First-principles data

Al3AsSb2 (I-4m2, tetragonal), on the lattice of Al3PSb2 by DFT (PBEsol) → avg. NN distance r_NN 2.543 Å, average of the 4 shortest interatomic distances from the As site 2.479 Å
HfRuPtSi2 (I-4m2) by DFT (PBEsol) → electrical resistivity at 300 K 22 μΩ cm
Pt2CuAl (P4/mmm, tetragonal) by DFT (PBEsol) → Debye characteristic temperature from elastic data 352.5 K
cubic strontium chloride, at 1 GPa by GW (G₀W₀@LDA) → calculated smallest valence-to-conduction band gap at the same k-point 8.134 eV; vs experiment: SrCl2 (Fm-3m) at ambient pressure: band gap 7.5 eV